Calculated properties

GaAlNBi in Pmn21 by HLE17 → calculated energy gap 0.00 eV
BaSrSc4O8 in F-43m by SCAN → calculated energy gap 3.82 eV
Ca5Au2 in C2/c by DFT (LDA) → calculated energy gap 0.00 eV
C2BrNO in P-1, same cell size and shape as C2ClNO by evGW0@r²SCAN → calculated energy gap 6.21 eV
Ta3W2Mo3 in Immm, +0.8% uniaxial strain along [010] by OFR2 → calculated energy gap 0.00 eV
TiMnFePt intermetallic in Pmmm by DFT-r2SCAN (remark: doubtful) → calculated energy gap 0.00 eV
MgSnAs2 in Cm by DFT-HSE06 → calculated energy gap 0.00 eV
strontium lead tin oxide (SrPbSn2O6) in I-42m by DFT-HSE06 → calculated energy gap 2.92 eV
Nb2RuAg3 in P63/mmc by HISS → calculated energy gap 0.00 eV
magnesium platinum fluoride (MgPtF6) in P-31c by DFT-r2SCAN → calculated energy gap 2.93 eV
Ti3Pd5 in P4/mmm by HSE12s+SOC → calculated energy gap 0.00 eV
tetragonal Nb5Ge3, 10 GPa by DFT-PBEsol → calculated energy gap 0.00 eV; vs measured: Nb5Ge3 (I4/mcm) at ambient pressure: band gap = 0 eV (a metal, no gap)
molybdenum vanadium platinum selenide (MoVPt2Se8) in P2/m by DFT-HSE06 → calculated energy gap 0.00 eV
CaGe2S3 in I4/mmm by DFT (LDA) → calculated energy gap 0.38 eV
Zn2Cd2SSeTe2 in Amm2, -0.8% biaxial strain in the (001) plane by HSE06@PBE → calculated energy gap 1.31 eV
CoSn4 intermetallic in Ccce, same cell size and shape as AuSn4 by HISS → calculated energy gap 0.00 eV